1. (110)-oriented tetragonal Ga5AgMg4 surface (P4/mmm, tetragonal), 8.5 Å film: DFT-PBEsol surface energy 0.8 J/m2